{"compound": "YScFe4", "space_group": "F-43m, cubic", "system": "neutral vacancy on the Y sublattice, 24-atom cell, from the pure elements", "method": "DFT (PBE)", "remark": "doubtful: it includes the strain energy of another functional's geometry", "energy of formation [eV]": 2.49}